Calculated properties

[DD-RSH-CAM] cubic gallium arsenide, Re-on-Ga substitution: shortest Re–As separation, defect charge +1 = 2.40 Å, off-centre displacement of the Re atom at charge +1 = 0.06 Å, shortest Re–As separation, defect charge 0 = 2.39 Å, off-centre displacement of the Re atom at charge 0 = 0.04 Å, shortest Re–As separation, defect charge -1 = 2.37 Å, off-centre displacement of the Re atom at charge -1 = 0.10 Å